Calculated properties

With r²SCAN+rVV10, we obtain for TlAgCdSe2 (No. 164) a shear modulus of 10.8 GPa and a Young's modulus of 29.4 GPa.